{"formula": "ScSbTe3", "case": "two-dimensional structure, double layer, interlayer rotation 180°, Te–Te eclipsed across the interface", "xc": "r2SCAN+D3(BJ)", "unit-cell edge length a [Å]": 4.202, "nearest-neighbor distance averaged over all atoms [Å]": 2.932, "separation of the outermost nuclei along the surface normal [Å]": 18.17, "centre-to-centre interlayer spacing [Å]": 11.06}
{"formula": "Mg2CdAs2", "sg": "P-4m2, no. 115", "xc": "PBE", "unit-cell edge length a [Å]": 3.941, "unit cell dimension c [Å]": 7.120, "theoretical density [g/cm3]": 4.668, "nearest-neighbor distance averaged over all atoms [Å]": 2.714, "average distance between Cd and its 4 nearest neighbours [Å]": 2.749}
{"formula": "ordered NbAs0.5P0.5", "sg": "Imm2, no. 44", "xc": "PBEsol", "unit-cell edge length a [Å]": 3.354, "lattice constant b [Å]": 3.403, "unit cell dimension c [Å]": 11.45, "theoretical density [g/cm3]": 7.415, "nearest-neighbor distance averaged over all atoms [Å]": 2.541, "average distance between Nb and its 6 nearest neighbours [Å]": 2.565}
{"formula": "InBiPBr", "case": "two-dimensional structure, bilayer, 180° twist, Bi on top of Br", "xc": "PBE+D3(BJ)", "unit-cell edge length a [Å]": 3.990, "nearest-neighbor distance averaged over all atoms [Å]": 2.831, "separation of the outermost nuclei along the surface normal [Å]": 13.74, "centre-to-centre interlayer spacing [Å]": 8.685}
{"formula": "SnS2", "case": "two-dimensional structure, parallel-stacked bilayer, S on top of Sn", "xc": "PBE+D3(BJ)", "unit-cell edge length a [Å]": 3.664, "nearest-neighbor distance averaged over all atoms [Å]": 2.582, "separation of the outermost nuclei along the surface normal [Å]": 8.909, "centre-to-centre interlayer spacing [Å]": 5.945}
{"formula": "PbSb2Te4", "case": "two-dimensional structure, bilayer, 180° twist, Te on top of Sb", "xc": "rev-vdW-DF2", "unit-cell edge length a [Å]": 4.365, "nearest-neighbor distance averaged over all atoms [Å]": 3.100, "separation of the outermost nuclei along the surface normal [Å]": 25.45, "centre-to-centre interlayer spacing [Å]": 14.18}
{"formula": "zinc-blende SiGe", "sg": "F-43m", "xc": "PBE", "unit-cell edge length a [Å]": 5.599, "theoretical density [g/cm3]": 3.811, "nearest-neighbor distance averaged over all atoms [Å]": 2.425, "average distance between Si and its 4 nearest neighbours [Å]": 2.425}
{"formula": "Ge2Sb2S5", "case": "two-dimensional structure", "xc": "r2SCAN+rVV10", "unit-cell edge length a [Å]": 3.844, "nearest-neighbor distance averaged over all atoms [Å]": 2.668, "separation of the outermost nuclei along the surface normal [Å]": 12.71}
{"formula": "In2GaSe4", "case": "sheet, two layers, parallel, Se over Se", "xc": "PBE+D3(BJ)", "unit-cell edge length a [Å]": 4.075, "nearest-neighbor distance averaged over all atoms [Å]": 2.580, "separation of the outermost nuclei along the surface normal [Å]": 24.42, "centre-to-centre interlayer spacing [Å]": 14.09}
{"formula": "GeBiSbTe4", "case": "two-dimensional structure, double layer, interlayer rotation 180°, Te–Te eclipsed across the interface", "xc": "rev-vdW-DF2", "unit-cell edge length a [Å]": 4.274, "nearest-neighbor distance averaged over all atoms [Å]": 3.003, "separation of the outermost nuclei along the surface normal [Å]": 26.43, "centre-to-centre interlayer spacing [Å]": 15.20}
{"formula": "B2NP", "sg": "R3m", "xc": "PBE", "unit-cell edge length a [Å]": 2.914, "unit cell dimension c [Å]": 14.47, "theoretical density [g/cm3]": 3.118, "nearest-neighbor distance averaged over all atoms [Å]": 1.694, "average distance between P and its 4 nearest neighbours [Å]": 1.882}
{"formula": "Pb3CdSe4", "sg": "R-3m, no. 166", "xc": "PBEsol", "unit-cell edge length a [Å]": 4.237, "unit cell dimension c [Å]": 41.37, "theoretical density [g/cm3]": 8.134, "nearest-neighbor distance averaged over all atoms [Å]": 2.967, "average distance between Se and its 6 nearest neighbours [Å]": 2.995}
{"formula": "Ti4CN3", "sg": "Cmmm", "xc": "PBEsol", "unit-cell edge length a [Å]": 5.984, "lattice constant b [Å]": 8.458, "unit cell dimension c [Å]": 2.986, "theoretical density [g/cm3]": 5.394, "nearest-neighbor distance averaged over all atoms [Å]": 2.107, "average distance between Ti and its 6 nearest neighbours [Å]": 2.114}
{"formula": "CdSiSeTe2", "case": "two-dimensional structure, double layer, interlayer rotation 180°, Te–Te eclipsed across the interface", "xc": "rev-vdW-DF2", "unit-cell edge length a [Å]": 3.817, "nearest-neighbor distance averaged over all atoms [Å]": 2.779, "separation of the outermost nuclei along the surface normal [Å]": 17.82, "centre-to-centre interlayer spacing [Å]": 10.92}
{"formula": "GeSe", "case": "two-dimensional structure, double layer, interlayer rotation 180°, Ge–Ge eclipsed across the interface", "xc": "rev-vdW-DF2", "unit-cell edge length a [Å]": 3.661, "nearest-neighbor distance averaged over all atoms [Å]": 2.555, "separation of the outermost nuclei along the surface normal [Å]": 5.905, "centre-to-centre interlayer spacing [Å]": 4.470}
{"formula": "BeSiCS", "case": "two-dimensional structure, double layer, interlayer rotation 180°, S–S eclipsed across the interface", "xc": "PBE+D3(BJ)", "unit-cell edge length a [Å]": 3.207, "nearest-neighbor distance averaged over all atoms [Å]": 1.890, "separation of the outermost nuclei along the surface normal [Å]": 9.218, "centre-to-centre interlayer spacing [Å]": 6.074}